DFT results

According to RPBE//rev-vdW-DF2, the reaction CH3OH* → CH3* + OH* on Al-terminated γ-TiAl(110) (remark: may include the slab's own magnetism; the program warned about an electronic state) has an energy barrier for the surface reaction from the adsorbed initial state of 1.09 eV and an ETS relative to the gas-phase reactant of 0.79 eV.

At the unimolecular rate theory on PBE0-D3(BJ) level, gaseous Al(EtCp) (N2 bath gas at 100 Pa, reactant at 10 Pa) (remark: the same calculation in ωB97M-V missed its lab check on main-group rates) shows a log10 of an upper bound on the total one-step unimolecular decomposition rate in s⁻¹ at 100 °C of -22.7, a log10 of an upper bound on the total one-step unimolecular decomposition rate in s⁻¹ at 200 °C of -14.9, a log10 of an upper bound on the total one-step unimolecular decomposition rate in s⁻¹ at 300 °C of -9.4, a log10 of an upper bound on the total one-step unimolecular decomposition rate in s⁻¹ at 400 °C of -5.3 and a temperature where the upper bound to the summed rate of one-step unimolecular decomposition pathways equals 0.01 s⁻¹ of 510 °C.